Task: estimate the PBEsol result for alpha-germanium(II) telluride (-1.6% biaxial strain in the (10-10) plane).
Answer: lowest optical phonon at the zone centre (negative if imaginary) 72.20 cm⁻¹, mean lattice thermal conductivity at 300 K 4.374 W/(m K) and mean lattice thermal conductivity at 300 K with a single isotope of each element 4.473 W/(m K)
In experiments on unstrained GeTe (R3m), the thermal conductivity is 2.04 W/(m K) (lattice part).

Task: estimate the rVV10 result for ZrSnPtS6 (space group P3m1, #156) (+2.25% shear strain between [11-20] and [1-100]).
Answer: lowest optical phonon at the zone centre (negative if imaginary) 25.49 cm⁻¹

Q: What does rVV10 give for beta-krypton(II) fluoride (at 0.5 GPa)?
A: The lowest optical phonon at the zone centre (negative if imaginary) is 43.66 cm⁻¹.

Q: What does LDA give for carbon diselenide (CSe2) (space group Cmce, #64) (at 1.5 GPa)?
A: The lowest optical phonon at the zone centre (negative if imaginary) is 48.27 cm⁻¹.

Task: estimate the GFN1-xTB (tight binding) result for Pb5GeTe6 (space group C2/m).
Answer: lowest optical phonon at the zone centre (negative if imaginary) -144.5 cm⁻¹

Task: estimate the MACE-MPA-0 (machine-learned potential) result for Fe3MgSn2 (space group P6/mmm, #191).
Answer: lowest optical phonon at the zone centre (negative if imaginary) 53.24 cm⁻¹

Task: estimate the PBEsol result for BaHBrCl (space group Pm, #6) (+1% biaxial strain in the (001) plane).
Answer: lowest optical phonon at the zone centre (negative if imaginary) 44.88 cm⁻¹, mean electronic relative permittivity 3.302 and long-wavelength refractive index (mean over directions) 1.817

Task: estimate the r2SCAN result for Nb3Zn2In (space group P4/mmm, #123).
Answer: lowest optical phonon at the zone centre (negative if imaginary) 87.30 cm⁻¹

Task: estimate the r2SCAN result for BiMoN3 (space group Pmc2_1, #26) (on the lattice of YMoN3).
Answer: lowest optical phonon at the zone centre (negative if imaginary) 40.71 cm⁻¹

Task: estimate the PBEsol result for MgMoBr6 (space group R-3, #148).
Answer: lowest optical phonon at the zone centre (negative if imaginary) 66.50 cm⁻¹

Task: estimate the GFN1-xTB (tight binding) result for In3Ga2N5 (space group I-4m2, #119).
Answer: lowest optical phonon at the zone centre (negative if imaginary) 61.41 cm⁻¹

Task: estimate the HSE06 result for CaCu2SiS4 (space group I-42m) (+0.8% uniaxial strain along [100]).
Answer: lowest optical phonon at the zone centre (negative if imaginary) 70.17 cm⁻¹

Task: estimate the r2SCAN result for HfNbSi2O7 (space group C2, #5) (on the lattice of HfVSi2O7).
Answer: lowest optical phonon at the zone centre (negative if imaginary) -59.75 cm⁻¹

Q: What does HSE06 give for Co2AlGe2 (space group P-3m1, #164) (+2% biaxial strain in the (0001) plane)?
A: The lowest optical phonon at the zone centre (negative if imaginary) is 128.5 cm⁻¹.

Q: What does r2SCAN give for Ag2HgGeS4 (space group I-4)?
A: The lowest optical phonon at the zone centre (negative if imaginary) is 16.93 cm⁻¹.

Task: estimate the r2SCAN result for C15 LaNi2 (space group Fd-3m, #227).
Answer: lowest optical phonon at the zone centre (negative if imaginary) 99.52 cm⁻¹

Task: estimate the r2SCAN result for Y2C electride (space group R-3m).
Answer: lowest optical phonon at the zone centre (negative if imaginary) 128.9 cm⁻¹

Task: estimate the HSE06+D3(BJ) result for RaAl2Br6 (space group R3, #146) (on the lattice of RaGa2Br6).
Answer: lowest optical phonon at the zone centre (negative if imaginary) 24.18 cm⁻¹

Q: What does MACE-MPA-0 (machine-learned potential) give for GeS2 (space group I-42d)?
A: The lowest optical phonon at the zone centre (negative if imaginary) is 84.74 cm⁻¹.

Q: What does PET-OMat-S (machine-learned potential) give for Hg2SeTe (space group R3m) (+3% biaxial strain in the (11-20) plane)?
A: The lowest optical phonon at the zone centre (negative if imaginary) is 18.20 cm⁻¹.

Task: estimate the BEEF-vdW result for CaMgGa3 (space group I-4m2).
Answer: lowest optical phonon at the zone centre (negative if imaginary) 92.03 cm⁻¹

Task: estimate the r2SCAN result for VCo3Al2 (space group P4/mmm).
Answer: lowest optical phonon at the zone centre (negative if imaginary) 153.4 cm⁻¹

Task: estimate the HSEsol result for copper(I) tetracyanoborate (CuBC4N4) (space group P-43m, #215).
Answer: lowest optical phonon at the zone centre (negative if imaginary) 87.47 cm⁻¹

Q: What does r2SCAN give for K3In2I5 (space group I4/mmm)?
A: The lowest optical phonon at the zone centre (negative if imaginary) is 12.49 cm⁻¹, the mean electronic relative permittivity is 4.173 and the long-wavelength refractive index (mean over directions) is 2.043.

Q: What does HSE06 give for ScNb2Mn3 (space group P4/mmm, #123) (at 4 GPa) (remark: doubtful: the cells may be in different spin or electronic states, so their differences needn't come from the stated change)?
A: The lowest optical phonon at the zone centre (negative if imaginary) is 88.36 cm⁻¹.

Q: What does PBEsol give for chalcopyrite AgAlS2 (space group I-42d) (at 1.5 GPa)?
A: The lowest optical phonon at the zone centre (negative if imaginary) is 29.72 cm⁻¹, the mean electronic relative permittivity is 6.176, the long-wavelength refractive index (mean over directions) is 2.485 and the birefringence (extraordinary less ordinary index) is -0.074.
Experiment gives AgAlS2 (chalcopyrite, I-42d) at ambient pressure a refractive index of 2.3.

Task: estimate the PET-OMat-S (machine-learned potential) result for ScInW2O8 (space group P-3m1).
Answer: lowest optical phonon at the zone centre (negative if imaginary) 21.75 cm⁻¹

Q: What does SevenNet-0+D3(BJ) (machine-learned potential) give for CsErS2 (space group R-3m, #166)?
A: The lowest optical phonon at the zone centre (negative if imaginary) is 55.38 cm⁻¹.

Q: What does SevenNet-l3i5 (machine-learned potential) give for FeZn5 (space group R32, #155) (remark: not the ground state)?
A: The lowest optical phonon at the zone centre (negative if imaginary) is 85.93 cm⁻¹.

Task: estimate the LDA result for bismuth selenide bromide (BiSeBr) (space group P2_1/m, #11).
Answer: lowest optical phonon at the zone centre (negative if imaginary) 37.58 cm⁻¹

Q: What does HISS give for BaSrBiI (space group R3m, #160)?
A: The lowest optical phonon at the zone centre (negative if imaginary) is 45.81 cm⁻¹.

Q: What does SevenNet-0 (machine-learned potential) give for BaMgIn3 (space group I-4m2, #119) (+0.5% biaxial strain in the (001) plane)?
A: The lowest optical phonon at the zone centre (negative if imaginary) is 24.97 cm⁻¹.